Computed values

compound & space group & case & method & calculated smallest direct gap [eV] \\
\hline
Na3Tl2Br5 & C2/m & (100) surface, 6.3 Å film & HSE03+SOC & 3.611 \\